compound & symmetry & system & method & remark & result \\
\hline
Au$_5$Cu (010) & Amm2 & 8.5 Å thick film & DFT-r2SCAN & - & avg. NN distance r$_{NN}$ 2.657 Å; film thickness (nucleus to nucleus) 7.309 Å; minimum interatomic distance 2.500 Å \\
Ba$_4$SrTe$_5$ & R$\bar{3}$m & neutral Sr-on-Ba antisite (Sr$_{\mathrm{Ba}}$) (site 2 of 2), 30-atom supercell, elemental reference states & DFT-HSE06 & doubtful: it includes the strain energy of another functional's geometry & energy of formation 0.28 eV \\
Sr4Pd8Bi3Sb & Fmm2 & - & BEEF-vdW & doubtful: it includes the strain energy of another functional's geometry & formation energy -0.63 eV per atom \\
VCoAs & Pnma & - & HISS & - & density of electronic states g(E) within roughly 0.4 eV on either side of the Fermi level 0.187 states/eV per atom; spin polarisation of the electronic states near the Fermi level 43.69 %; maximum site-projected spin moment 1.875 μ_B \\
TaNbGe$_4$ & C2/m & - & PET-OMat-S (machine-learned potential) & - & bulk modulus B$_0$ 132 GPa \\
smirnite (Bi$_2$TeO$_5$) & - & Hf dopant on a Bi site (Hf$_{\mathrm{Bi}}$) (3-fold site), 1 in every 8 substituted & SevenNet-0 (machine-learned potential) & doubtful: it includes the strain energy of another functional's geometry & ΔE$_{sub}$ -5.68 eV \\
Sn3Ge7Si6 & Cm & P substituting for Ge (site 2 of 7), 1 in 14 & MACE-MPA-0 (machine-learned potential) & - & ΔE$_{sub}$ -0.15 eV \\
NaAuCo$_2$O$_4$ & C2/m & - & DFT-r2SCAN & - & formation energy -1.16 eV per atom \\